First-principles data

Task: estimate the SCAN result for CaMg₂Ni₂ in I4/mmm.
Answer: formation energy from the elements -0.10 eV per atom